Relaxed structures from a DFT study of interstitial Na at the Si core of the Frank partial of vacancy type in SiC (P63mc)

They can include metastable forms and reference structures, such as a clean host or a free molecule. Learned potentials proposed many of the starting structures, and made any amorphous part.

The defect in the dipole's cell (C360NaSi360, charge +2, net moment 1 μB), relaxed in r2SCAN:
721
Lattice="15.9459 -19.0004 0.0069 16.0182 19.0004 0.1043 0 0 12.3107" pbc="T T T"
Si 19.469 -8.438 0.048
C 21.25 -9 0.05
C 19.475 -6.55 0.071
C 14.193 -6.487 0.051
Si 15.979 -5.931 0.069
Si 21.226 -5.875 0.072
C 16.026 -4.06 0.106
C 21.236 -4.007 0.09
C 10.707 -3.706 0.071
Si 17.788 -3.44 0.111
Si 12.548 -3.339 0.106
Si 21.328 -0.915 0.141
C 8.991 2.871 0.117
Si 21.247 3.993 0.147
C 10.691 5.607 0.116
Si 7.117 5.749 0.065
C 16.012 5.93 0.124
C 21.276 5.852 0.107
Si 12.462 6.376 0.119
Si 17.772 6.571 0.116
C 7.127 7.653 0.063
C 12.469 8.253 0.096
C 17.77 8.463 0.091
Si 10.661 8.679 0.086
Si 15.994 9.076 0.091
C 10.663 10.56 0.063
C 17.868 -1.566 0.151
C 12.688 -1.511 0.19
Si 10.985 -0.871 0.248
Si 16.13 -0.936 0.163
C 16.125 0.929 0.195
Si 14.392 1.552 0.209
Si 19.534 1.553 0.223
C 14.295 3.41 0.163
C 19.492 3.422 0.157
Si 10.74 3.754 0.154
Si 16.034 4.058 0.154
C 11.045 0.917 0.294
C 21.272 0.913 0.304
Si 9.238 1.047 0.397
Si 6.335 0.247 1.22
C 4.493 -0.356 1.348
C 7.997 -3.323 1.401
C 2.631 -2.9 1.442
Si 4.458 -2.309 1.416
Si 0.798 0.329 1.423
C 25.256 0.454 1.353
Si 27.239 0.614 1.432
C 16.788 -16.749 1.468
C 18.62 -14.198 1.518
C 13.238 -14.027 1.499
Si 15.037 -13.479 1.512
Si 20.406 -13.516 1.546
C 15.043 -11.565 1.542
C 9.731 -11.093 1.518
Si 13.287 -10.817 1.535
C 7.944 -8.385 1.5
Si 11.514 -8.146 1.538
C 6.164 -5.675 1.475
Si 7.969 -5.231 1.459
Si 25.456 -3.04 1.539
Si 24.148 -1.116 1.473
C 30.904 -0.302 1.535
C 6.35 2.286 1.474
Si 2.666 2.883 1.468
Si 14.993 16.757 1.549
C 20.401 -11.589 1.573
Si 18.607 -10.995 1.561
C 18.596 -9.097 1.581
C 13.265 -8.927 1.555
C 23.922 -8.749 1.599
Si 16.828 -8.457 1.577
Si 22.113 -8.313 1.595
C 16.84 -6.568 1.604
C 22.109 -6.445 1.609
C 11.518 -6.263 1.557
Si 18.605 -5.94 1.614
Si 13.338 -5.833 1.592
Si 23.853 -5.73 1.596
C 18.639 -4.066 1.643
C 13.395 -3.982 1.64
C 23.812 -3.908 1.588
Si 20.386 -3.41 1.641
Si 9.813 -3.02 1.614
C 29.133 -2.951 1.551
C 27.374 2.554 1.554
Si 29.204 3.047 1.573
Si 8.037 3.315 1.629
Si 23.876 3.809 1.576
C 8.029 5.219 1.617
C 23.933 5.651 1.588
Si 25.753 6.012 1.6
Si 9.779 6.1 1.646
Si 20.415 6.51 1.643
C 9.797 7.981 1.628
Si 7.981 8.372 1.605
C 15.125 8.422 1.634
C 20.418 8.391 1.621
Si 23.993 8.726 1.608
Si 13.332 8.939 1.63
Si 18.656 9.077 1.625
C 13.321 10.839 1.606
C 18.642 10.976 1.605
Si 11.512 11.29 1.6
Si 22.201 11.414 1.601
Si 16.86 11.631 1.603
C 11.497 13.21 1.587
C 16.843 13.555 1.581
Si 13.227 14.065 1.574
Si 18.64 14.172 1.574
Si 15.18 -3.419 1.651
C 15.275 -1.554 1.7
C 20.485 -1.548 1.683
Si 13.551 -0.915 1.727
Si 18.724 -0.938 1.695
Si 16.957 1.563 1.733
C 11.681 3.322 1.705
C 16.896 3.438 1.697
C 22.093 3.36 1.69
Si 13.415 3.992 1.697
Si 18.641 4.057 1.692
C 13.373 5.841 1.663
C 18.642 5.931 1.659
Si 15.128 6.536 1.659
C 9.934 -1.182 1.818
C 13.569 0.926 1.758
C 18.694 0.926 1.753
Si 11.835 1.511 1.808
Si 22.153 1.519 1.881
C 8.764 -0.102 2.064
C 7.303 -0.57 2.578
Si 24.455 1.298 2.835
Si 7.178 -2.524 2.894
Si 3.564 0.311 2.919
C 14.053 -16.674 3.004
Si 15.884 -16.085 3.013
C 15.919 -14.165 3.046
Si 12.386 -13.287 3.044
Si 8.847 -7.85 3.039
C 8.833 -5.95 3.016
Si 5.312 -4.952 3.006
C 5.345 -3.003 2.965
Na 26.054 -1.054 3.028
C 1.724 -0.322 2.954
C 28.115 -0.2 3.046
C 3.589 2.24 2.998
Si 5.401 2.914 3.024
Si 17.716 -13.55 3.061
C 17.718 -11.634 3.093
C 12.384 -11.378 3.07
Si 15.943 -10.965 3.087
Si 21.263 -10.887 3.121
Si 10.637 -10.564 3.06
C 15.935 -9.072 3.109
C 21.25 -9 3.129
C 10.6 -8.674 3.071
Si 14.177 -8.364 3.101
Si 19.47 -8.437 3.126
Si 24.796 -8.047 3.14
C 14.194 -6.487 3.129
C 19.476 -6.549 3.15
C 24.794 -6.172 3.136
Si 15.979 -5.931 3.147
Si 10.661 -5.575 3.096
Si 26.518 -5.285 3.132
C 10.707 -3.706 3.149
Si 22.975 -3.325 3.136
C 26.48 -3.343 3.12
Si 28.245 -2.413 3.102
C 23.154 -1.422 3.111
Si 29.991 0.379 3.074
C 24.701 3.104 3.096
Si 26.544 3.345 3.111
C 5.385 4.871 3.078
C 26.604 5.257 3.135
Si 7.117 5.749 3.143
Si 23.074 6.334 3.14
C 7.127 7.653 3.141
C 23.077 8.207 3.145
C 10.662 10.562 3.142
C 21.304 10.847 3.143
C 15.977 10.98 3.146
Si 14.178 11.545 3.142
Si 19.538 11.585 3.14
C 14.151 13.488 3.122
C 19.528 13.507 3.118
Si 15.934 14.185 3.117
C 15.91 16.118 3.095
Si 17.735 16.751 3.083
Si 21.228 -5.872 3.152
C 16.026 -4.06 3.184
C 21.244 -4.003 3.172
Si 17.789 -3.44 3.189
Si 12.548 -3.339 3.183
C 17.869 -1.566 3.229
Si 16.13 -0.936 3.241
Si 21.345 -0.915 3.228
C 8.991 2.871 3.195
C 14.295 3.41 3.241
C 19.493 3.421 3.235
Si 10.74 3.755 3.231
Si 21.247 3.993 3.226
Si 16.034 4.058 3.232
C 10.69 5.607 3.194
C 16.012 5.93 3.202
C 21.277 5.852 3.184
Si 12.461 6.377 3.197
Si 17.772 6.571 3.194
C 12.469 8.254 3.174
C 17.77 8.463 3.168
Si 10.661 8.679 3.164
Si 21.321 8.957 3.156
Si 15.994 9.076 3.168
C 12.688 -1.511 3.267
Si 10.985 -0.871 3.326
C 16.125 0.929 3.272
Si 14.392 1.552 3.286
Si 19.534 1.552 3.302
C 11.045 0.917 3.372
C 21.272 0.914 3.382
Si 9.238 1.047 3.475
Si 6.335 0.247 4.298
C 4.493 -0.355 4.426
C 16.788 -16.749 4.546
Si 7.969 -5.232 4.536
C 7.997 -3.323 4.478
C 2.631 -2.9 4.521
Si 4.458 -2.309 4.494
Si 0.798 0.329 4.504
C 25.252 0.481 4.458
Si 2.666 2.884 4.546
C 18.62 -14.198 4.597
C 13.238 -14.026 4.578
Si 15.037 -13.479 4.59
Si 20.406 -13.516 4.624
C 15.043 -11.565 4.62
C 9.731 -11.094 4.595
Si 18.607 -10.995 4.639
Si 13.287 -10.817 4.614
C 13.265 -8.927 4.632
C 7.944 -8.385 4.577
Si 11.514 -8.146 4.616
C 11.518 -6.263 4.635
C 6.164 -5.675 4.552
C 30.904 -0.302 4.617
Si 27.242 0.617 4.611
C 6.35 2.286 4.552
C 27.375 2.557 4.648
Si 14.993 16.757 4.635
C 20.401 -11.589 4.651
C 18.597 -9.097 4.659
C 23.923 -8.749 4.677
Si 16.828 -8.457 4.655
Si 22.114 -8.311 4.673
C 16.841 -6.568 4.682
C 22.112 -6.442 4.688
Si 18.605 -5.94 4.692
Si 13.338 -5.833 4.67
Si 23.857 -5.724 4.679
C 18.64 -4.066 4.721
C 13.395 -3.982 4.718
C 23.823 -3.899 4.679
Si 15.18 -3.419 4.729
Si 20.386 -3.409 4.721
Si 9.813 -3.02 4.691
Si 25.467 -3.013 4.702
C 29.132 -2.952 4.658
Si 24.156 -1.096 4.684
Si 29.205 3.049 4.655
Si 8.037 3.316 4.707
Si 23.876 3.809 4.659
C 8.029 5.219 4.695
C 23.933 5.651 4.667
C 13.373 5.842 4.741
C 18.642 5.931 4.736
Si 25.753 6.012 4.68
Si 9.779 6.1 4.724
Si 15.128 6.537 4.736
Si 20.415 6.51 4.721
C 9.797 7.981 4.705
Si 7.981 8.373 4.682
C 15.125 8.422 4.712
C 20.418 8.391 4.699
Si 23.993 8.726 4.686
Si 13.331 8.939 4.709
Si 18.656 9.077 4.703
C 13.32 10.84 4.685
C 18.642 10.976 4.683
Si 11.512 11.292 4.679
Si 22.201 11.414 4.679
Si 16.86 11.631 4.681
C 11.497 13.211 4.665
C 16.843 13.555 4.66
Si 13.227 14.065 4.663
Si 18.64 14.172 4.653
C 15.275 -1.554 4.777
C 20.486 -1.547 4.763
Si 13.551 -0.915 4.804
Si 18.725 -0.938 4.773
C 13.569 0.926 4.835
C 18.694 0.926 4.831
Si 16.957 1.563 4.811
C 11.681 3.322 4.783
C 16.896 3.438 4.774
C 22.093 3.359 4.768
Si 13.415 3.992 4.775
Si 18.641 4.057 4.77
C 9.934 -1.182 4.896
Si 11.835 1.511 4.886
Si 22.157 1.516 4.962
C 8.764 -0.103 5.142
C 7.303 -0.57 5.656
Si 24.476 1.29 5.936
C 5.346 -3.003 6.043
Si 7.178 -2.524 5.972
C 1.724 -0.323 6.033
Si 3.564 0.31 5.997
C 14.047 -16.684 6.082
Si 15.88 -16.09 6.091
C 15.916 -14.168 6.124
Si 17.714 -13.552 6.139
Si 12.385 -13.288 6.123
C 12.384 -11.379 6.148
Si 10.637 -10.565 6.138
C 10.6 -8.674 6.148
Si 8.847 -7.85 6.116
C 8.833 -5.95 6.094
Si 5.312 -4.952 6.084
C 28.078 -0.253 6.129
C 3.589 2.239 6.076
Si 5.401 2.914 6.101
C 17.717 -11.636 6.17
Si 15.943 -10.966 6.165
Si 21.263 -10.886 6.198
C 15.934 -9.072 6.187
C 21.25 -8.999 6.207
Si 14.177 -8.365 6.179
Si 19.47 -8.437 6.204
Si 24.797 -8.046 6.218
C 14.193 -6.487 6.206
C 19.476 -6.55 6.228
C 24.799 -6.173 6.214
Si 15.979 -5.931 6.225
Si 21.228 -5.873 6.231
Si 10.66 -5.575 6.174
Si 26.523 -5.281 6.215
C 10.707 -3.706 6.226
Si 22.971 -3.332 6.226
C 26.493 -3.345 6.21
Si 28.161 -2.335 6.179
C 23.127 -1.434 6.218
Si 29.978 0.365 6.156
C 24.699 3.103 6.177
Si 26.543 3.346 6.2
C 5.384 4.871 6.155
C 26.602 5.258 6.215
Si 7.117 5.749 6.22
Si 23.073 6.334 6.218
C 7.127 7.653 6.219
C 23.077 8.207 6.223
C 17.77 8.463 6.246
Si 10.661 8.679 6.242
Si 21.321 8.957 6.233
Si 15.994 9.076 6.246
C 10.663 10.561 6.22
C 21.304 10.847 6.22
C 15.976 10.98 6.224
Si 14.178 11.545 6.222
Si 19.538 11.585 6.218
C 14.152 13.488 6.204
C 19.529 13.507 6.196
Si 15.934 14.185 6.196
C 15.91 16.118 6.176
Si 17.734 16.751 6.163
C 16.026 -4.06 6.262
C 21.24 -4.006 6.253
Si 17.789 -3.44 6.267
Si 12.548 -3.339 6.261
C 17.869 -1.566 6.307
C 12.688 -1.511 6.345
Si 16.13 -0.936 6.318
Si 21.335 -0.915 6.315
C 8.991 2.871 6.272
C 14.295 3.41 6.319
C 19.493 3.422 6.313
Si 10.74 3.755 6.309
Si 21.247 3.992 6.304
Si 16.034 4.058 6.309
C 10.691 5.607 6.271
C 16.012 5.93 6.279
C 21.276 5.852 6.262
Si 12.462 6.377 6.275
Si 17.772 6.571 6.271
C 12.469 8.253 6.252
Si 10.985 -0.871 6.404
C 11.045 0.917 6.45
C 16.125 0.929 6.35
Si 14.392 1.552 6.364
Si 19.534 1.553 6.38
C 21.271 0.914 6.462
Si 9.238 1.047 6.552
Si 6.335 0.247 7.375
C 4.494 -0.356 7.503
C 25.26 0.458 7.51
C 16.786 -16.75 7.624
C 6.164 -5.675 7.63
Si 7.969 -5.231 7.614
C 7.997 -3.323 7.556
C 2.631 -2.901 7.599
Si 4.458 -2.309 7.572
Si 0.794 0.328 7.581
Si 27.19 0.539 7.644
C 6.35 2.286 7.63
Si 2.664 2.883 7.624
C 18.619 -14.199 7.674
C 13.234 -14.034 7.655
Si 15.033 -13.484 7.668
Si 20.405 -13.516 7.702
C 15.042 -11.568 7.697
C 20.401 -11.59 7.728
C 9.73 -11.093 7.673
Si 18.607 -10.996 7.717
Si 13.286 -10.819 7.692
C 18.596 -9.097 7.736
C 13.265 -8.928 7.71
Si 16.828 -8.457 7.733
C 7.944 -8.385 7.655
Si 11.514 -8.146 7.694
C 11.518 -6.263 7.712
Si 13.338 -5.833 7.748
C 29.111 -2.932 7.72
Si 24.225 -1.106 7.707
C 30.9 -0.303 7.695
C 27.367 2.526 7.719
Si 29.191 3.033 7.731
Si 23.875 3.808 7.738
C 23.933 5.651 7.746
C 11.498 13.209 7.744
C 16.843 13.556 7.738
Si 13.219 14.083 7.736
Si 18.64 14.172 7.73
Si 14.977 16.757 7.71
C 23.924 -8.75 7.755
Si 22.116 -8.31 7.751
C 16.84 -6.568 7.76
C 22.115 -6.441 7.765
Si 18.605 -5.94 7.77
Si 23.863 -5.72 7.756
C 18.638 -4.066 7.799
C 13.394 -3.982 7.795
C 23.841 -3.898 7.754
Si 15.179 -3.419 7.806
Si 20.384 -3.409 7.8
Si 9.813 -3.02 7.769
Si 25.492 -2.982 7.75
C 20.479 -1.548 7.844
Si 8.037 3.315 7.785
C 22.093 3.36 7.846
Si 18.642 4.057 7.847
C 8.03 5.219 7.772
C 13.373 5.841 7.818
C 18.641 5.931 7.814
Si 25.753 6.012 7.758
Si 9.779 6.1 7.801
Si 15.128 6.537 7.814
Si 20.415 6.51 7.799
C 9.797 7.981 7.783
Si 7.982 8.373 7.76
C 15.125 8.422 7.79
C 20.418 8.391 7.776
Si 23.993 8.726 7.763
Si 13.332 8.939 7.787
Si 18.656 9.077 7.78
C 13.321 10.839 7.763
C 18.642 10.976 7.761
Si 11.513 11.292 7.757
Si 22.201 11.414 7.756
Si 16.86 11.631 7.759
C 15.273 -1.554 7.854
Si 13.551 -0.915 7.881
Si 18.721 -0.938 7.852
C 13.568 0.926 7.913
C 18.694 0.927 7.909
Si 16.958 1.563 7.889
C 11.681 3.322 7.86
C 16.896 3.438 7.852
Si 13.415 3.992 7.852
C 9.934 -1.182 7.973
Si 11.835 1.511 7.963
Si 22.164 1.516 8.038
C 8.764 -0.103 8.22
C 7.303 -0.57 8.734
Si 7.178 -2.524 9.05
Si 24.477 1.279 8.992
C 5.346 -3.003 9.12
C 1.723 -0.323 9.109
Si 3.563 0.31 9.074
C 14.043 -16.689 9.159
Si 15.876 -16.093 9.168
C 15.914 -14.171 9.202
Si 17.713 -13.553 9.217
Si 12.383 -13.292 9.199
C 17.717 -11.637 9.248
C 12.383 -11.38 9.226
Si 15.942 -10.968 9.242
Si 10.637 -10.565 9.215
C 10.6 -8.674 9.226
Si 8.847 -7.85 9.194
C 8.833 -5.95 9.171
Si 5.312 -4.952 9.161
C 28.062 -0.268 9.196
Si 29.966 0.361 9.228
C 3.588 2.239 9.153
Si 5.401 2.914 9.179
C 5.384 4.871 9.233
Si 17.73 16.751 9.238
Si 21.263 -10.886 9.276
C 15.934 -9.073 9.264
C 21.251 -8.999 9.284
Si 14.177 -8.365 9.256
Si 19.471 -8.437 9.281
Si 24.798 -8.047 9.295
C 14.193 -6.487 9.284
C 19.477 -6.549 9.305
C 24.8 -6.175 9.292
Si 15.978 -5.931 9.302
Si 21.231 -5.871 9.307
Si 10.66 -5.575 9.251
Si 26.521 -5.276 9.287
C 16.024 -4.06 9.339
C 21.246 -4.003 9.327
C 10.707 -3.706 9.304
Si 17.786 -3.44 9.344
Si 12.548 -3.339 9.339
Si 22.982 -3.323 9.289
C 26.493 -3.342 9.28
Si 28.158 -2.333 9.255
C 23.148 -1.426 9.264
C 8.991 2.871 9.35
C 24.698 3.095 9.252
Si 26.544 3.333 9.267
C 26.601 5.252 9.291
C 10.691 5.607 9.349
Si 7.117 5.749 9.298
C 21.276 5.852 9.34
Si 23.073 6.334 9.296
Si 17.772 6.572 9.349
C 7.127 7.653 9.296
C 23.076 8.207 9.301
C 12.469 8.252 9.33
C 17.769 8.464 9.324
Si 10.661 8.679 9.319
Si 21.321 8.957 9.311
Si 15.993 9.077 9.324
C 10.663 10.559 9.297
C 21.304 10.847 9.298
C 15.976 10.981 9.301
Si 14.177 11.549 9.297
Si 19.539 11.585 9.296
C 14.149 13.494 9.277
C 19.529 13.507 9.273
Si 15.931 14.187 9.272
C 15.905 16.118 9.25
C 17.863 -1.566 9.384
C 12.688 -1.511 9.423
Si 16.127 -0.935 9.395
Si 21.35 -0.916 9.384
C 16.124 0.929 9.428
Si 14.391 1.552 9.442
C 14.295 3.41 9.396
C 19.493 3.421 9.391
Si 10.74 3.754 9.387
Si 21.248 3.992 9.381
Si 16.034 4.058 9.387
C 16.011 5.93 9.357
Si 12.462 6.376 9.352
Si 10.985 -0.871 9.481
C 11.045 0.917 9.527
C 21.276 0.914 9.539
Si 19.537 1.552 9.457
Si 9.238 1.047 9.63
Si 6.335 0.247 10.453
C 7.997 -3.323 10.633
Si 4.458 -2.309 10.649
C 4.493 -0.356 10.581
C 25.258 0.458 10.583
C 16.786 -16.751 10.701
C 13.234 -14.034 10.733
Si 15.033 -13.484 10.745
C 7.944 -8.385 10.733
C 6.164 -5.675 10.708
Si 7.969 -5.231 10.692
C 2.631 -2.901 10.674
Si 0.794 0.328 10.656
Si 27.189 0.539 10.705
C 6.35 2.286 10.707
Si 2.664 2.882 10.701
C 18.619 -14.199 10.751
Si 20.405 -13.517 10.779
C 15.042 -11.568 10.775
C 20.401 -11.59 10.806
C 9.73 -11.093 10.75
Si 18.606 -10.996 10.793
Si 13.286 -10.819 10.768
C 18.596 -9.098 10.813
C 13.265 -8.928 10.787
C 23.923 -8.75 10.832
Si 16.827 -8.457 10.809
Si 22.116 -8.311 10.827
Si 11.514 -8.146 10.771
C 16.84 -6.568 10.837
C 22.115 -6.442 10.842
C 11.518 -6.263 10.79
Si 18.604 -5.94 10.846
Si 13.338 -5.833 10.825
Si 23.862 -5.721 10.83
C 23.839 -3.899 10.826
Si 9.813 -3.02 10.847
Si 25.491 -2.985 10.816
C 29.11 -2.932 10.799
Si 24.225 -1.107 10.76
C 30.9 -0.304 10.768
C 27.366 2.526 10.794
Si 29.191 3.033 10.806
Si 23.876 3.805 10.811
C 8.03 5.219 10.85
C 23.933 5.649 10.822
Si 25.753 6.012 10.832
Si 7.982 8.372 10.837
Si 23.993 8.726 10.841
C 13.321 10.838 10.839
C 18.642 10.976 10.838
Si 11.513 11.29 10.832
Si 22.201 11.414 10.834
Si 16.86 11.631 10.836
C 11.499 13.206 10.817
C 16.843 13.556 10.814
Si 13.22 14.083 10.811
Si 18.64 14.172 10.807
Si 14.977 16.756 10.785
C 18.637 -4.067 10.875
C 13.394 -3.982 10.873
Si 15.179 -3.419 10.884
Si 20.382 -3.409 10.871
C 15.274 -1.554 10.933
C 20.475 -1.548 10.911
Si 18.719 -0.938 10.925
Si 8.037 3.315 10.862
C 11.681 3.322 10.938
C 16.896 3.438 10.93
C 22.093 3.359 10.924
Si 13.415 3.992 10.93
Si 18.641 4.057 10.924
C 13.373 5.841 10.896
C 18.641 5.932 10.891
Si 9.779 6.1 10.879
Si 15.128 6.536 10.892
Si 20.414 6.51 10.876
C 9.797 7.98 10.861
C 15.125 8.422 10.867
C 20.418 8.392 10.854
Si 13.332 8.938 10.863
Si 18.656 9.077 10.858
Si 13.551 -0.915 10.96
C 13.568 0.926 10.991
C 18.694 0.927 10.985
Si 11.835 1.511 11.041
Si 16.957 1.563 10.966
C 9.934 -1.182 11.051
Si 22.163 1.516 11.116
C 8.764 -0.102 11.297
C 7.303 -0.57 11.811
Si 7.178 -2.524 12.127
Si 24.478 1.281 12.062
C 14.047 -16.685 12.236
Si 15.879 -16.091 12.245
C 8.833 -5.95 12.249
Si 5.312 -4.952 12.239
C 5.346 -3.003 12.198
C 1.724 -0.323 12.186
Si 3.564 0.31 12.151
C 3.589 2.239 12.231
C 15.916 -14.169 12.279
Si 17.714 -13.552 12.294
Si 12.384 -13.289 12.275
C 17.717 -11.636 12.325
C 12.384 -11.379 12.303
Si 15.943 -10.966 12.319
Si 10.637 -10.565 12.292
C 15.934 -9.073 12.341
C 10.6 -8.675 12.303
Si 14.177 -8.365 12.334
Si 8.847 -7.85 12.272
Si 10.66 -5.575 12.329
C 26.494 -3.353 12.346
Si 28.161 -2.337 12.33
C 23.116 -1.435 12.306
C 28.075 -0.256 12.264
Si 29.978 0.364 12.301
Si 5.401 2.914 12.256
C 24.701 3.096 12.33
Si 26.543 3.346 12.334
C 5.384 4.871 12.31
Si 15.934 14.185 12.348
C 15.91 16.118 12.325
Si 17.734 16.751 12.314
Si 21.263 -10.887 12.353
Si 24.797 -8.048 12.371
C 24.798 -6.175 12.37
Si 26.524 -5.287 12.359
Si 22.965 -3.335 12.351
C 26.602 5.258 12.366
Si 23.073 6.334 12.372
C 23.076 8.207 12.378
Si 21.321 8.957 12.389
C 21.304 10.847 12.376
C 15.977 10.98 12.379
Si 14.178 11.545 12.372
Si 19.538 11.585 12.373
C 14.152 13.487 12.35
C 19.529 13.507 12.351
